Within RPBE//r2SCAN+rVV10, the clean InP(110) surface after uptake of 10.9 H atoms/nm² (1.47 nm² cell) (remark: a rebuilt layer, which a real surface needn't reach; r2SCAN+rVV10 missed its lab check on level shifts) is found to have a ΔE_vac vs. the unmodified surface (referenced to the potential deep in the slab) of 0.26 eV.
the gas-phase reaction YCp2(OMe) → YCp2 + OMe was studied in PBE0-D3(BJ) (remark: not checked against measurements), where its bond-breaking enthalpy at 298 K equals 455.9 kJ/mol and its entropy change of the reaction at 298 K and 1 bar equals 151 J/(mol K).